Simulation summary

According to r2SCAN, ordered TiW0.5Mo0.5C2 (P2/m) has an electronic DOS in a window of about ±0.2 eV centered on the Fermi energy of 0.299 states/eV per atom.
According to r2SCAN, chalcopyrite magnesium silicon diphosphide (I-42d) has a polycrystalline shear modulus in the Voigt-Reuss-Hill approximation of 38.43 GPa, a Hill-averaged Young's modulus of 99.37 GPa, a c11 of 130.7 GPa, a c12 of 54.82 GPa, a c13 of 66.87 GPa and a c33 of 89.99 GPa.